formula & symmetry & system & functional & transition level below conduction band (+2/+1) [eV] \\
\hline
CsNaTiO$_{3}$ & Cmcm, orthorhombic & titanium-on-sodium antisite & r2SCAN with HSE06 band edges & 1.13 \\